Calculated properties

When ErTmAg2Te4 (Cmm2) is calculated with r2SCAN+rVV10, the energy offset between the first and second valence bands is 0.16 eV.

When CsCaHfF7 (Cmcm) is calculated with r²SCAN, the energy offset between the first and second valence bands is 0.00 eV.